Calculated properties

crystal; symmetry; case; method; result
NaBaAs; P-62m; -; r²SCAN+rVV10; "EFG tensor eigenvalue V_zz for Na -0.46 ×10²¹ V/m²; η_Q(Na) 0.32; absolute value of the nuclear quadrupole coupling constant of sodium 1.17 MHz; highest nuclear quadrupole resonance frequency of sodium 0.594 MHz; EFG tensor eigenvalue V_zz for Ba 11.0 ×10²¹ V/m²; η_Q(Ba) 0.05"
La2CuAu3Al4; P-4m2; -; DFT (r2SCAN); "real part of the relative permittivity at 633 nm -3.3; ε_2 at 633 nm 12"
monoclinic V3BrCl7; Cm, monoclinic; -; r²SCAN+U+rVV10; volume 23 Å³/atom
monoclinic La8PtZn2; C2/m, monoclinic; -; DFT (r2SCAN); (ρλ)_max (worst transport axis) 32.8 ×10⁻¹⁶ Ω m²
monoclinic Cs2TlBiCl6; P2_1/c, monoclinic; -; r²SCAN+rVV10; "Bader volume averaged over Cs sites 39.5 Å³; Bader volume averaged over Tl sites 30.4 Å³; Bader volume averaged over Bi sites 20.1 Å³; Bader volume averaged over Cl sites 35.5 Å³"
rhombohedral BaPdAg2In4; R-3m, rhombohedral; -; DFT (r2SCAN); "number of electrons in occupied 5s states per In atom 1.3; normalized first moment of the occupied In 5s projected density of states about E_F -5.52 eV; number of electrons in occupied 5p states per In atom 2.3; normalized first moment of the occupied In 5p projected density of states about E_F -2.90 eV"
tetragonal La2MnNi4Ge3; P-4m2, tetragonal; -; DFT (r2SCAN); "average Bader charge of La 1.51 e; average Bader charge of Mn 0.48 e; average Bader charge of Ni -0.51 e; average Bader charge of Ge -0.48 e"
orthorhombic Sr3Ca4Sn3N2; Cmmm, orthorhombic; -; DFT (r2SCAN); "first-neighbor distance r(Sr–N) 2.43 Å; first-neighbor distance r(Ca–N) 2.44 Å; Sn–Sn nearest-neighbor distance 3.19 Å; first-neighbor distance r(Ca–Sn) 3.40 Å"
monoclinic KAmSiSe4; P2_1, monoclinic; -; r²SCAN+rVV10; m_e* 6.40 m0
tetragonal YRuRh2C; P4/mmm, tetragonal; -; DFT (r2SCAN); "absorptive part of the interband relative permittivity at 3 eV 20; absorptive part of the interband relative permittivity at 5 eV 12"
monoclinic CrAu5; Cm, monoclinic; -; DFT (r2SCAN); bandgap calculated with spin–orbit coupling (SOC) 0.00 eV
K6NbAs4; P63mc; -; r²SCAN+rVV10; volume 34 Å³/atom
rhombohedral Rb2Sn(IO3)6; R-3, rhombohedral; -; DFT (r2SCAN); stiffness coefficient c15 4.1 GPa
Ag2SnBi; Pbcm; -; r²SCAN+rVV10; "average Bader charge of Ag -0.25 e; average Bader charge of Sn 0.34 e; average Bader charge of Bi 0.16 e"
orthorhombic Nb14WIr; Cmmm, orthorhombic; -; DFT (r2SCAN); N(E_F) 0.96 per eV per atom
monoclinic SrAg2Sn2; C2/m, monoclinic; -; DFT (r2SCAN); density of states at the Fermi level with spin-orbit coupling 0.32 per eV per atom
triclinic NiS2F2; P-1, triclinic; -; r²SCAN+rVV10; net magnetic moment μ 0.0 μB/atom
La2Ir3AuGe4; P-4m2; -; DFT (r2SCAN); "Bader volume averaged over La sites 20.7 Å³; Bader volume averaged over Ir sites 22.8 Å³; Bader volume averaged over Au sites 21.5 Å³; Bader volume averaged over Ge sites 15.4 Å³"
orthorhombic Nb4BC2; Cmcm, orthorhombic; -; DFT (r2SCAN); "stiffness coefficient c44 133 GPa; stiffness coefficient c55 138 GPa; stiffness coefficient c66 179 GPa"
tetragonal BaMg4Sn8; I4/mmm, tetragonal; -; DFT (r2SCAN); "absorptive part of the interband relative permittivity at 3 eV 12; absorptive part of the interband relative permittivity at 5 eV 2.7"
orthorhombic Sr2RhAuAl4; Amm2, orthorhombic; -; DFT (r2SCAN); "spectral width of the hyperbolic regime 0.00 eV; interband ε_2 averaged over 800–2500 nm 32"
monoclinic Ca2LuRuO6; C2/m, monoclinic; -; r²SCAN shifted to the HSE06 gap; "calculated absorption threshold measured from the band-gap energy 0.44 eV; direct absorption edge (α = 10 μm⁻¹) 3.10 eV; α at 589 nm (direct transitions only) 0.00 per μm; ideal PCE at 0.5 μm absorber thickness (direct transitions only) 6.7 %"
monoclinic Fe2InO4; C2/m, monoclinic; -; r²SCAN+U; largest on-site spin moment (sphere-integrated) 3.63 Bohr magnetons
KHgCrCl6; P-31c; -; r²SCAN+U+rVV10; m_h (∥ ab) 16 m0
orthorhombic HfRh5; Cmmm, orthorhombic; -; DFT (r2SCAN); "stiffness coefficient c44 160 GPa; stiffness coefficient c55 158 GPa; stiffness coefficient c66 152 GPa"
CrSb3(PO4)6; R3; -; r²SCAN+U; net magnetic moment μ 0.1 μB/atom
triclinic C10H14Cl6N4Sn; P-1, triclinic; -; r²SCAN+rVV10; "number of electrons in occupied 5s states per Sn atom 1.1; occupied Sn 5s band center relative to the valence band maximum -8.37 eV; number of electrons in occupied 5p states per Sn atom 1.1; occupied Sn 5p band center relative to the valence band maximum -3.65 eV; number of electrons in occupied 2p states per C atom 2.8; occupied C 2p band center relative to the valence band maximum -5.07 eV"
tetragonal Eu2RhAl4Ge2; I4/mmm, tetragonal; -; DFT (r2SCAN); N(E_F) 0.50 per eV per atom
Fr3Sb2Br9; P-3m1; 121Sb Mössbauer spectrum; r²SCAN+rVV10; "δ(Sb) relative to InSb -8.63 mm/s; nuclear quadrupole coupling constant of antimony 1.80 mm/s; EFG tensor eigenvalue V_zz for Sb -4.12 ×10²¹ V/m²; η_Q(Sb) 0.00"
monoclinic SrSeS2; C2/c, monoclinic; -; r²SCAN+rVV10; heat of formation -1.1 eV per atom
cubic Ba6HfO8; Fm-3m, cubic; -; hybrid DFT (HSE06); calculated E_gap 3.8 eV
HfFeCoSn; F-43m; -; DFT (r2SCAN); "L* 71; CIELAB red-green coordinate a* 2; yellowness (b*) -3; chroma (C*_ab) 3"